Crystal & Symmetry & Case & Method & Remark & Result \\
\hline
gas-phase reaction SiMe3(NHMe) → SiMe3 + NHMe & - & - & ωB97M(2)//PBE0-D3(BJ) & not checked against measurements & bond-breaking enthalpy at 298 K 429.7 kJ mol⁻¹ \\
isolated Rh⁰–Ta⁰ atom pair & - & stationary Ta atom bombarded by Rh at the stated lab energy, classical treatment, repulsive wall only, lowest state found & scalar-relativistic r²SCAN & not checked against measurements & nuclear stopping cross-section ε$_n$ at an incident energy of 157 eV 340 eV Å²; nuclear stopping cross-section ε$_n$ at an incident energy of 471 eV 698 eV Å²; nuclear stopping cross-section ε$_n$ at an incident energy of 1569 eV 1400 eV Å²; nuclear stopping cross-section ε$_n$ at an incident energy of 4706 eV 2380 eV Å² \\
CH$_2$CHCH$_2$O/Cu(111) & - & - & rev-vdW-DF2 & - & net atoms-in-molecules (AIM) charge of the adsorbate -0.56 e; change in work function due to adsorption of one adsorbate per 0.9 nm² -0.82 eV; maximum harmonic vibrational wavenumber of the adsorbate 3115 cm⁻¹ \\
a single Rh adatom on Rh(111) with Si in a quarter of its top layer & - & - & PBEsol & not checked against measurements; the added element's arrangement is assumed & hopping diffusion barrier E$_{hop}$ along the lowest-barrier direction 1.141 eV; E$_a$ for exchange with a surface atom 1.129 eV \\
an isolated pair of neutral Al and Cs atoms & - & lowest electronic state found, positive if the Cs end is positive & scalar-relativistic r²SCAN & - & electric dipole moment at an internuclear distance of 2 Å 6.61 D; electric dipole moment at an internuclear distance of 2.2 Å 6.77 D; electric dipole moment at an internuclear distance of 2.4 Å 6.99 D; electric dipole moment at an internuclear distance of 2.6 Å 7.35 D; electric dipole moment at an internuclear distance of 2.8 Å 7.88 D \\
a-InGaZnO (In:Ga:Zn = 2:1:2) & - & O atom (bonded to 1 In, 1 Ga and 2 Zn at 1.89 to 2.21 Å), defect-free quenched configuration #2 & HSE06 on r²SCAN geometries & such values missed their lab check; a learned potential made the glass & ¹⁷O QCC (C_Q) 2.16 MHz \\
NbSi2 & P6222 & - & r2SCAN & not checked against measurements & bulk Sharvin conductance per unit area in the [11-20] direction at 300 K 0.358 ×10¹⁵ S/m² \\
CoSi$_2$ (cobalt disilicide) & Fm-3m, cubic & (1 1 1)-oriented surface, outer planes as cut: Co/Si/Si/Co at depths of 0.0/0.8/2.3/3.1 Å & rev-vdW-DF2 & not checked against measurements & E$_{surf}$ (at mid-range chemical potentials) 3.10 J/m²; E$_{surf}$ (Si-poor limit) 2.99 J/m²; E$_{surf}$ (Si-rich limit) 3.20 J/m² \\